Computed values

r²SCAN run on UO (space group Fm-3m) finished: total magnetic moment per atom = 1.07 μ_B/atom
revPBE run on barium hexaboride (space group Pm-3m, #221) finished: E_f = -0.42 eV/atom; vs measured: formation enthalpy = -79.6 kcal/mol (298 K)
HSE run on ilmenite-type magnesium titanate (remark: the highest polar mode's) finished: ωTO(Γ) = 727 cm⁻¹
RPBE run on B20 iron germanide (space group P2_13, #198) finished: E_f = -0.04 eV/atom